First-principles data

Calculations on holes in Na2Al(OH)4Cl [P4/nmm] with r²SCAN+SOC yield a thermoelectric power at 900 K and a carrier density of 1e+18 cm⁻³ of 793 uV/K, a thermoelectric power at 900 K and a carrier density of 1e+19 cm⁻³ of 594 uV/K, a thermoelectric power at 900 K and a carrier density of 1e+20 cm⁻³ of 396 uV/K and a thermoelectric power at 900 K and a carrier density of 1e+21 cm⁻³ of 196 uV/K.
With DFT-r2SCAN, we obtain for MgCrO4 [Cmcm] a percent change in lattice parameter a per 1% change in volume of 0.10, an axial strain ε_b (%) at a volume strain of 1% of 0.40 and a percent expansion of the c axis for 1% volume expansion of 0.50.